DFT results

r²SCAN+U gives CaFeSnSb2(PO4)6 (space group R3) an elastic shear modulus of 45 GPa and a Young modulus of 111 GPa.

r²SCAN+U predicts that VSi2O6 (space group C2) has a density of 2.70 g/cm3 and a decomposition energy ΔEd (compound minus competing phases) of 93 meV/atom.

DFT (r2SCAN) predicts that Mn2Os3Si (space group Immm) (spin polarization neglected) has a V/N of 13 Å3/atom.

DFT-PBEsol predicts that Sm4RhSn4 (space group C2/m) has a ΔEf of -0.8 eV/atom.